Relaxed structures from a DFT study of interstitial Cu at the Al core of the perfect 60° dislocation in AlAs (F-43m)

They can include metastable forms and reference structures, such as a clean host or a free molecule. Learned potentials proposed many of the starting structures, and made any amorphous part.

The defect in the dipole's cell (Al288As288Cu, charge +1), relaxed in r2SCAN:
577
Lattice="18.933 -19.7561 -0.9002 22.6942 19.7561 0.4501 0 0 16.0645" pbc="T T T"
As 24.853 -0.424 -0.255
As 23.029 -3.7 -0.015
Al 18.33 -2.87 -0.029
Al 25.336 -2.862 -0.01
As 20.888 -6.986 0.148
Al 23.197 -6.166 0.121
As 16.09 -3.743 0.068
As 20.667 -16.874 0.211
Al 23.043 -16.038 0.207
As 23.206 -13.568 0.231
Al 25.567 -12.776 0.24
As 25.62 -10.282 0.213
Al 27.961 -9.451 0.247
Al 20.948 -9.45 0.214
As 27.964 -6.927 0.178
Al 16.269 -6.185 0.219
Al 30.296 -6.017 0.241
As 30.316 -3.446 0.159
Al 16.158 -16.034 0.279
As 16.296 -13.583 0.333
Al 18.605 -12.74 0.267
As 18.641 -10.283 0.265
Al 14.076 -9.479 0.391
As 14.011 -7.055 0.398
Al 11.622 -3.006 0.428
Al 32.81 -2.8 0.45
As 11.116 -0.627 0.355
Cu 31.157 0.915 0.415
As 11.786 -10.297 0.517
Al 9.461 -6.371 0.627
As 40.474 -0.44 0.602
As 7.141 -7.058 0.734
Al 35.935 0.512 0.683
As 9.448 -3.989 0.757
As 33.389 -0.34 0.761
As 36.524 2.899 0.797
Al 5.162 -2.842 0.89
Al 34.506 7.053 0.906
Al 1.221 0.448 1.05
As 30.022 2.984 1.041
Al 32.24 3.958 0.953
As 32.184 6.35 1.001
As 5.738 -0.428 1.084
Al 8.181 0.341 1.083
As 8.854 2.757 1.132
Al 29.846 10.29 1.108
Al 11.358 3.46 1.246
As 11.332 6.008 1.228
Al 27.572 7.09 1.161
As 13.673 9.452 1.239
As 27.544 9.507 1.2
As 25.326 6.188 1.296
Al 13.662 6.929 1.295
As 20.682 9.45 1.327
Al 16.019 10.271 1.305
Al 22.988 10.292 1.298
As 16.088 12.761 1.306
As 23.046 12.75 1.331
Al 18.448 13.564 1.348
Al 25.353 13.608 1.289
As 16.25 2.844 1.422
Al 25.453 3.745 1.359
As 18.411 6.155 1.364
Al 20.719 6.987 1.355
As 18.652 16.031 1.405
As 25.532 16.061 1.374
Al 21.032 16.881 1.415
As 14.413 -0.525 1.522
As 23.215 2.861 1.456
Al 18.557 3.688 1.451
Al 16.656 0.392 1.626
As 21.352 -0.44 1.709
Al 23.609 0.423 1.692
As 28.346 -0.318 1.77
As 19.518 -3.712 2.002
As 26.631 -3.637 2.042
Al 21.796 -2.878 1.962
As 24.409 -6.97 2.143
Al 19.707 -6.167 2.148
Al 14.915 -2.911 2.056
Al 28.973 -2.751 2.125
Al 19.563 -16.031 2.228
Al 22.062 -12.738 2.24
As 22.113 -10.269 2.223
Al 24.443 -9.452 2.213
As 17.425 -7.008 2.227
Al 26.735 -6.128 2.166
As 17.228 -16.899 2.269
As 19.732 -13.571 2.267
As 29.124 -10.327 2.271
Al 17.498 -9.456 2.279
As 31.481 -6.894 2.272
Al 15.203 -12.73 2.357
As 15.209 -10.295 2.386
Al 12.864 -6.26 2.423
Al 33.862 -6.143 2.404
As 12.737 -3.843 2.417
As 34.026 -3.653 2.439
Al 10.634 -9.528 2.546
Al 36.467 -2.873 2.513
As 10.603 -7.128 2.61
As 37.029 -0.443 2.616
Al 39.413 0.429 2.612
Al 30.078 1.07 2.737
Al 6.051 -6.213 2.765
Al 8.443 -3.103 2.803
Al 35.545 3.805 2.843
As 6.129 -3.781 2.875
Al 32.665 0.742 2.913
As 35.596 6.225 2.902
As 33.237 3.095 2.96
Al 31.043 7.113 3.03
As 9.009 -0.73 3.106
As 2.288 -0.411 3.057
Al 4.673 0.442 3.089
As 5.243 2.871 3.113
Al 7.678 3.628 3.137
Al 28.762 3.89 3.105
As 28.755 6.295 3.125
As 30.998 9.516 3.094
As 7.789 6.121 3.154
Al 10.162 6.899 3.218
Al 12.509 10.325 3.23
Al 26.412 10.315 3.225
As 12.664 2.731 3.285
As 14.885 6.129 3.323
Al 24.171 7.014 3.309
As 17.193 9.447 3.321
As 24.127 9.462 3.299
Al 19.523 10.271 3.337
As 26.442 12.752 3.282
Al 21.922 13.58 3.349
Al 13.129 0.266 3.431
As 26.603 2.876 3.359
Al 14.99 3.642 3.393
As 21.891 6.162 3.367
Al 17.215 6.967 3.362
As 19.591 12.74 3.355
As 22.126 16.04 3.416
Al 24.467 16.914 3.396
As 19.767 2.861 3.482
Al 22.043 3.706 3.453
As 24.774 -0.453 3.746
As 17.883 -0.439 3.679
Al 20.151 0.414 3.683
Al 26.992 0.441 3.699
As 23.017 -3.713 4
Al 18.33 -2.871 3.988
Al 25.322 -2.878 4.007
Al 23.191 -6.176 4.137
As 16.089 -3.743 4.084
As 20.668 -16.875 4.229
Al 23.044 -16.038 4.224
As 23.208 -13.567 4.247
As 25.623 -10.279 4.229
Al 20.945 -9.454 4.229
As 20.883 -6.993 4.163
As 27.975 -6.918 4.194
Al 16.269 -6.185 4.235
As 30.373 -3.426 4.175
Al 16.156 -16.043 4.293
As 16.298 -13.591 4.348
Al 25.568 -12.774 4.256
Al 18.604 -12.743 4.282
As 18.638 -10.287 4.281
Al 27.965 -9.445 4.263
Al 30.313 -6.002 4.256
Al 14.074 -9.479 4.408
As 14.01 -7.055 4.414
Al 11.621 -3.007 4.444
As 11.114 -0.627 4.371
As 11.783 -10.293 4.535
Al 32.92 -2.786 4.46
Al 9.46 -6.373 4.644
As 40.465 -0.435 4.625
As 7.14 -7.062 4.75
As 33.716 -0.417 4.726
Al 36.055 0.43 4.666
As 9.447 -3.99 4.773
As 36.545 2.856 4.814
Al 5.161 -2.842 4.907
Al 34.494 7.057 4.929
Al 32.181 3.982 4.984
As 32.168 6.371 5.029
As 5.738 -0.428 5.101
Al 8.181 0.341 5.099
Al 1.216 0.448 5.069
As 8.854 2.758 5.148
As 29.909 3.145 5.09
Al 29.846 10.284 5.125
As 11.332 6.009 5.244
Al 27.589 7.06 5.177
As 27.55 9.485 5.208
Al 11.359 3.46 5.262
As 25.332 6.184 5.306
Al 13.663 6.93 5.311
As 13.674 9.453 5.255
As 20.682 9.45 5.345
Al 16.019 10.276 5.321
Al 22.989 10.292 5.316
As 16.085 12.767 5.322
As 23.045 12.75 5.348
Al 25.353 13.608 5.306
As 16.251 2.844 5.439
Al 25.456 3.741 5.368
As 18.413 6.155 5.381
Al 20.72 6.987 5.373
Al 18.445 13.57 5.365
As 18.646 16.04 5.424
As 25.531 16.061 5.391
Al 21.028 16.886 5.433
As 14.414 -0.524 5.539
As 23.217 2.858 5.471
Al 18.559 3.687 5.469
Al 16.657 0.392 5.643
Al 30.377 0.805 5.598
As 21.352 -0.44 5.733
As 28.275 -0.367 5.719
Al 23.611 0.421 5.727
As 19.516 -3.713 6.018
Al 21.795 -2.879 5.979
As 26.618 -3.658 6.054
Al 14.915 -2.911 6.072
Al 28.957 -2.765 6.098
Al 19.562 -16.033 6.247
As 22.11 -10.272 6.239
Al 24.44 -9.457 6.229
As 17.424 -7.01 6.243
As 24.403 -6.978 6.158
Al 19.706 -6.168 6.164
Al 26.729 -6.141 6.181
As 17.23 -16.901 6.287
As 19.731 -13.573 6.283
Al 22.061 -12.741 6.256
As 29.124 -10.326 6.287
Al 17.496 -9.458 6.294
As 31.482 -6.894 6.29
Al 15.197 -12.736 6.368
As 15.207 -10.3 6.4
Al 12.864 -6.259 6.439
Al 33.863 -6.147 6.431
As 12.737 -3.842 6.434
As 34.034 -3.664 6.486
Al 36.47 -2.87 6.544
Al 10.633 -9.525 6.564
As 10.603 -7.126 6.627
As 37.053 -0.45 6.681
Al 39.419 0.424 6.657
Al 32.664 0.678 6.682
Al 6.051 -6.215 6.781
Al 8.442 -3.102 6.819
Al 35.512 3.786 6.828
As 6.128 -3.782 6.891
As 33.217 3.051 6.94
As 35.595 6.211 6.909
As 9.009 -0.73 7.123
As 2.286 -0.411 7.075
Al 4.671 0.442 7.106
As 5.243 2.871 7.13
Al 31.029 7.119 7.062
As 30.997 9.523 7.116
Al 7.678 3.628 7.153
Al 28.747 3.897 7.151
As 7.789 6.121 7.17
As 28.744 6.306 7.176
Al 10.162 6.9 7.234
Al 12.508 10.326 7.246
Al 26.418 10.306 7.236
As 12.664 2.732 7.301
As 14.886 6.13 7.34
Al 24.178 7.009 7.325
As 17.193 9.449 7.337
As 24.13 9.459 7.314
As 26.443 12.745 7.295
Al 13.13 0.267 7.448
As 26.591 2.9 7.385
Al 14.991 3.642 7.41
As 21.895 6.162 7.383
Al 17.216 6.969 7.378
Al 19.523 10.273 7.353
As 19.589 12.742 7.371
Al 21.921 13.582 7.365
As 22.123 16.042 7.433
Al 24.465 16.914 7.413
As 19.772 2.861 7.499
Al 22.05 3.706 7.47
As 17.883 -0.439 7.697
Al 20.151 0.414 7.703
Al 27.071 0.499 7.694
As 24.842 -0.432 7.759
As 23.023 -3.706 8.015
Al 18.329 -2.871 8.004
Al 25.329 -2.869 8.019
As 16.089 -3.744 8.1
As 20.67 -16.875 8.246
Al 23.044 -16.038 8.241
As 25.622 -10.282 8.246
Al 20.944 -9.453 8.245
As 20.885 -6.99 8.179
As 27.971 -6.925 8.209
Al 23.193 -6.171 8.151
As 30.348 -3.431 8.176
Al 16.14 -16.048 8.3
As 23.208 -13.569 8.263
Al 25.568 -12.776 8.273
Al 18.6 -12.745 8.296
As 18.638 -10.288 8.297
Al 27.964 -9.448 8.279
Al 16.268 -6.185 8.251
Al 30.305 -6.001 8.269
As 16.294 -13.594 8.361
Al 14.074 -9.481 8.422
As 14.01 -7.056 8.43
As 11.114 -0.626 8.387
As 11.785 -10.299 8.548
Al 11.622 -3.005 8.46
Al 32.879 -2.764 8.473
Al 9.461 -6.37 8.66
As 33.543 -0.356 8.698
As 40.479 -0.44 8.658
Al 35.949 0.44 8.668
As 7.14 -7.056 8.768
As 9.448 -3.988 8.789
As 36.522 2.855 8.812
Al 5.159 -2.843 8.923
Al 34.495 7.049 8.934
Al 32.188 3.947 8.978
As 32.178 6.345 9.037
As 5.734 -0.428 9.119
Al 8.178 0.341 9.116
Al 1.221 0.447 9.094
As 29.928 3.121 9.106
Al 29.845 10.291 9.144
As 8.853 2.757 9.165
Al 27.586 7.08 9.208
As 27.547 9.5 9.234
Al 11.358 3.46 9.278
As 11.331 6.009 9.26
As 25.333 6.187 9.33
Al 13.662 6.93 9.327
As 13.673 9.452 9.271
Al 16.019 10.272 9.34
Al 22.991 10.291 9.331
As 16.087 12.761 9.344
Al 25.354 13.603 9.321
Al 25.457 3.743 9.399
As 18.414 6.156 9.398
Al 20.723 6.987 9.389
As 20.683 9.452 9.361
As 23.045 12.75 9.364
Al 18.446 13.566 9.385
As 25.53 16.059 9.407
As 16.253 2.845 9.456
As 23.22 2.857 9.493
Al 18.562 3.689 9.486
As 18.649 16.033 9.45
Al 21.029 16.883 9.454
As 14.415 -0.523 9.555
As 21.368 -0.437 9.745
Al 16.659 0.393 9.661
Al 23.632 0.421 9.729
As 28.259 -0.376 9.758
As 19.519 -3.711 10.034
Al 21.798 -2.877 9.994
Al 30.233 0.922 10.025
As 26.618 -3.66 10.069
Al 14.916 -2.91 10.089
Al 28.957 -2.774 10.114
Al 24.439 -9.458 10.244
As 24.402 -6.979 10.174
Al 19.707 -6.166 10.179
Al 26.727 -6.143 10.194
As 17.221 -16.902 10.294
Al 19.557 -16.033 10.258
As 19.729 -13.574 10.297
Al 22.059 -12.741 10.271
As 22.109 -10.273 10.255
As 29.124 -10.328 10.303
Al 17.498 -9.456 10.309
As 17.426 -7.008 10.258
As 31.478 -6.894 10.303
Al 15.201 -12.733 10.381
As 15.21 -10.297 10.415
Al 33.858 -6.142 10.442
As 12.738 -3.841 10.449
Al 12.865 -6.258 10.454
As 34.018 -3.654 10.491
Al 10.636 -9.525 10.576
As 10.605 -7.125 10.642
Al 36.456 -2.87 10.559
As 36.999 -0.44 10.672
Al 39.388 0.427 10.662
Al 32.63 0.711 10.741
Al 6.051 -6.213 10.798
Al 8.443 -3.102 10.835
Al 35.529 3.795 10.835
As 6.13 -3.781 10.907
As 35.6 6.217 10.921
As 33.238 3.064 10.955
As 9.01 -0.73 11.138
As 2.284 -0.411 11.1
Al 4.67 0.441 11.127
As 5.241 2.87 11.148
Al 28.784 3.908 11.14
Al 31.037 7.115 11.063
As 31.002 9.52 11.129
Al 7.677 3.627 11.171
As 7.788 6.12 11.187
As 28.749 6.313 11.201
As 12.664 2.732 11.317
Al 10.162 6.899 11.25
Al 24.177 7.012 11.343
As 24.13 9.461 11.332
Al 12.507 10.327 11.261
Al 26.416 10.311 11.26
As 26.443 12.749 11.314
As 26.62 2.905 11.407
Al 14.991 3.643 11.425
As 14.886 6.13 11.355
As 21.896 6.161 11.401
Al 17.215 6.969 11.394
As 17.193 9.449 11.356
Al 19.523 10.273 11.37
As 19.589 12.742 11.392
Al 21.921 13.581 11.383
Al 24.464 16.914 11.43
Al 13.129 0.267 11.463
As 19.773 2.861 11.517
Al 22.052 3.705 11.489
As 22.122 16.041 11.455
As 17.891 -0.437 11.712
Al 20.162 0.415 11.717
Al 27.052 0.492 11.726
As 24.83 -0.434 11.786
As 23.023 -3.706 12.031
Al 18.332 -2.869 12.02
Al 25.329 -2.869 12.033
As 16.092 -3.741 12.116
As 20.885 -6.989 12.195
As 27.967 -6.928 12.225
Al 23.193 -6.171 12.167
As 30.336 -3.443 12.197
As 20.659 -16.875 12.262
Al 16.154 -16.043 12.314
Al 23.038 -16.039 12.257
As 23.204 -13.57 12.279
Al 25.565 -12.777 12.289
Al 18.604 -12.743 12.312
As 18.639 -10.285 12.313
As 25.619 -10.283 12.262
Al 20.945 -9.452 12.261
Al 27.961 -9.451 12.295
Al 16.271 -6.183 12.267
Al 30.301 -6.013 12.285
As 16.297 -13.59 12.376
Al 14.078 -9.477 12.437
As 14.013 -7.052 12.446
As 11.115 -0.626 12.402
Al 11.622 -3.006 12.476
Al 32.855 -2.81 12.492
As 11.788 -10.291 12.563
Al 9.462 -6.372 12.675
As 33.549 -0.395 12.695
As 40.439 -0.432 12.675
Al 35.962 0.451 12.689
As 7.142 -7.059 12.783
As 9.448 -3.989 12.805
As 36.537 2.861 12.823
Al 5.163 -2.842 12.939
Al 34.502 7.059 12.945
Al 32.208 3.968 12.979
As 5.742 -0.429 13.134
Al 8.184 0.341 13.131
Al 1.201 0.448 13.11
As 29.955 3.121 13.125
As 32.183 6.36 13.051
As 8.855 2.758 13.181
Al 27.59 7.074 13.227
Al 29.848 10.287 13.158
Al 11.359 3.461 13.294
As 11.332 6.009 13.276
As 25.335 6.189 13.348
Al 13.663 6.931 13.343
As 13.673 9.454 13.287
As 27.55 9.496 13.255
Al 22.989 10.291 13.346
Al 25.353 13.607 13.337
Al 25.468 3.746 13.41
As 18.412 6.154 13.412
Al 20.72 6.986 13.403
As 20.683 9.449 13.376
Al 16.018 10.278 13.356
As 23.047 12.749 13.379
As 16.081 12.771 13.36
Al 18.442 13.572 13.403
As 25.534 16.06 13.421
As 16.25 2.845 13.47
As 23.229 2.861 13.511
Al 18.558 3.687 13.5
As 18.636 16.044 13.47
Al 21.019 16.886 13.471
As 14.414 -0.524 13.57
Al 16.658 0.393 13.673
As 21.371 -0.434 13.767
As 28.29 -0.365 13.786
Al 23.635 0.425 13.757
Al 21.801 -2.874 14.011
As 19.522 -3.708 14.051
As 26.617 -3.655 14.085
Al 14.916 -2.91 14.105
Al 28.955 -2.774 14.14
As 24.402 -6.976 14.19
Al 19.71 -6.163 14.196
Al 26.727 -6.14 14.21
Al 30.218 0.977 14.17
As 17.213 -16.898 14.319
Al 19.554 -16.033 14.279
As 19.727 -13.573 14.315
Al 22.058 -12.741 14.288
As 22.109 -10.272 14.271
As 29.123 -10.328 14.32
Al 17.502 -9.451 14.326
Al 24.439 -9.457 14.261
As 17.429 -7.004 14.275
As 31.475 -6.894 14.322
Al 15.214 -12.721 14.398
As 15.214 -10.288 14.432
Al 12.866 -6.258 14.471
Al 33.854 -6.141 14.466
As 12.738 -3.842 14.466
As 34 -3.646 14.524
Al 10.638 -9.526 14.593
Al 36.442 -2.869 14.583
As 10.605 -7.126 14.659
As 36.944 -0.427 14.724
Al 39.366 0.434 14.694
Al 32.806 0.75 14.7
Al 6.052 -6.213 14.813
Al 35.577 3.828 14.844
As 6.13 -3.781 14.924
Al 8.444 -3.102 14.851
As 35.61 6.242 14.936
As 33.284 3.109 14.959
As 2.291 -0.413 15.103
Al 4.674 0.442 15.136
Al 31.044 7.117 15.079
As 31.003 9.52 15.146
As 9.011 -0.73 15.155
As 5.242 2.871 15.161
Al 7.678 3.627 15.185
Al 28.793 3.901 15.158
As 7.788 6.12 15.203
As 28.759 6.305 15.224
As 12.664 2.732 15.333
Al 10.162 6.898 15.266
As 24.127 9.462 15.347
Al 12.507 10.325 15.278
Al 26.412 10.318 15.272
As 26.442 12.753 15.329
As 26.628 2.912 15.428
Al 14.99 3.642 15.441
As 14.885 6.13 15.371
As 21.89 6.162 15.415
Al 17.214 6.967 15.408
Al 24.171 7.013 15.356
As 17.193 9.447 15.368
Al 19.523 10.27 15.384
As 19.592 12.739 15.402
Al 21.923 13.579 15.396
Al 24.468 16.913 15.443
Al 13.13 0.267 15.479
As 19.768 2.861 15.53
Al 22.046 3.707 15.5
As 22.127 16.038 15.462
As 17.882 -0.439 15.726
Al 20.149 0.414 15.729
Al 27.081 0.506 15.764
